Calculated properties

Crystal  Symmetry  Functional  Width of the fully spin-polarized energy window below the VBM [eV]  Width of the fully spin-polarized energy window above the CBM [eV]
potassium sodium molybdenum fluoride K₂NaMoF₆  Fm-3m  r²SCAN+U  3.21  0.24
MoSe₂Cl₁₂  Fdd2  r²SCAN+U+rVV10  0.72  1.07
yttrium iron chromium oxide YFeCrO₅  P2₁/c  r²SCAN+U  0.32  1.66
gadolinium copper tin sulfide Gd₃CuSnS₇  P6₃  r2SCAN  0.04  0.02
Tl4HgPu3O12  C2/m  r²SCAN+U  0.30  0.74
C18H26N2O20Yb2  P-1  r²SCAN+rVV10  0.18  2.49
barium iron fluoride BaFe₂F₇  P2₁/c  r²SCAN+U  1.84  2.68
yttrium neptunium plutonium oxide Y₂NpPuO₈  P-1  r²SCAN+U  0.70  1.04
lithium neptunium chloride LiNpCl₅  C2/c  r²SCAN+U  0.57  0.84
C₁₂H₁₈Mn₃N₄O₁₈  P-1  r²SCAN+U+rVV10  0.30  0.01
FeC₆O₄Cl₂·3H₂O  C2/c  r²SCAN+U+rVV10  0.61  0.06
potassium molybdenum fluoride KMoF₆  Immm  r²SCAN+U  2.98  0.53
C₁₀H₈CuN₂O₆V₂  P-1  r²SCAN+rVV10  0.16  0.85
CuP3O9  P212121  r2SCAN  0.06  5.46
SrMn(PO4)2  P-3  r²SCAN+U  0.05  0.70
lithium gallium neptunium chloride LiGaNpCl₆  P4₂nm  r²SCAN+U  0.01  0.72
iron titanium oxide Fe₄Ti₂O₉  P1  r²SCAN+U  0.05  0.29
MnV₃Sb₂(PO₄)₆  P1  r²SCAN+U  1.62  0.98
uranium titanium oxide UTi₂O₆  C2/m  r²SCAN+U  2.37  0.04
calcium silver fluoride Ca₂AgF₆  P-1  r2SCAN  0.06  4.18
Cu₂Fe₃Sn(PO₄)₆  P1  r²SCAN+U  0.01  1.99
C₂₆H₂₈CoN₄O₁₂  P-1  r²SCAN+rVV10  0.36  0.03
potassium nickel chloride K₆NiCl₈  Fm-3m  r²SCAN+U+rVV10  0.29  1.23
CdPu4O12  C2/m  r²SCAN+U  0.79  0.62
cesium potassium europium iodide CsKEu₂I₆  Amm2  r²SCAN+rVV10  2.71  0.33
potassium silver plutonium chloride KAg₂PuCl₆  R-3  r²SCAN+U  0.69  1.27
gallium molybdenum selenide GaMo₄Se₈  Imm2  r2SCAN  0.14  0.79
CaCdMnF6  P42nm  r²SCAN+U  2.54  0.27
Na9U3Si4O20F2  P2/m  r²SCAN+U  1.48  0.00
magnesium chromium tin selenide MgCr₂SnSe₆  R3  r2SCAN  0.11  0.44
copper neptunium selenide CuNpSe₂  P2₁/c  r2SCAN  0.52  0.28
thallium manganese uranium selenide Tl₃Mn₂USe₆  C2/m  r²SCAN+rVV10  0.22  0.50